Simulation summary

crystal & symmetry & case & method & remark & result \\
\hline
WMo2O8 & P-3m1 & - & LAK & - & reflectance at 589 nm 29.07 %; refractive index at 589 nm 1.038; extinction coefficient at 589 nm 1.304; refractive index at 193 nm 1.915; extinction coefficient at 193 nm 1.149 \\
CoAg$_{2}$Cu & P4/mmm & - & BEEF-vdW & without LO-TO splitting & highest zone-center phonon 196 cm⁻¹ \\
ZrCr$_{6}$Ge$_{6}$ & P6/mmm & under uniaxial strain of -2.25% in the [0001] direction & SCAN & - & density of states within about 0.4 eV of the Fermi level 0.742 states/eV per atom \\
C9H5N & P-1 & +0.75% biaxial strain in the (001) plane & LC-ωPBE & - & calculated band gap 9.09 eV \\
MnCu$_{4}$Hg$_{5}$ & P4/mmm & (001) in-plane biaxial strain of +2.4% & DFT (r2SCAN) & - & density of states within about 0.2 eV of the Fermi level 0.291 states/eV per atom; spin polarisation near the Fermi level -16.85 %; largest spin moment on one atom 4.153 μB; mean in-plane stress, positive in tension 0.877 GPa \\
LiMgPtPb & F-43m & - & rMS-RPBEl & - & density of states within about 0.2 eV of the Fermi level 0.267 states/eV per atom; mean Fermi velocity 9.617 10⁵ m/s \\
CdI2-type vanadium(IV) telluride & - & under uniaxial strain of +0.5% in the [0001] direction & DFT (LDA) & - & magnetic moment 0.16 μB per atom \\
SnC2N2Se2 & P-1 & at 1 GPa & rev-vdW-DF2 & doubtful & hole mass (harmonic mean over directions) 0.909 m_e \\
MnFe$_{3}$Co$_{3}$Pt & Pmm2 & (010) in-plane biaxial strain of +1.6% & DFT (r2SCAN) & - & volume 12.6 Å³ per atom \\
Al$_{6}$GaP$_{4}$As$_{3}$ & R3m & (0001) in-plane biaxial strain of -0.8% & DFT (r2SCAN) & - & volume 21.2 Å³ per atom \\
SnAu2H8 & P-1 & -1.6% uniaxial strain along [100] & r2SCAN+D3(BJ) & doubtful: the average over energy may be far from the value at the Fermi level itself, and can even change the other way & density of states within about 0.4 eV of the Fermi level 0.035 states/eV per atom \\
Sc$_{4}$TeSe$_{5}$ & C2 & - & evGW0@PBEsol & - & onset of strong absorption (10 per μm) 2.712 eV; reflectance at 589 nm 29.82 %; refractive index at 589 nm 3.406; extinction coefficient at 589 nm 0.001; refractive index at 193 nm 2.063; extinction coefficient at 193 nm 2.076 \\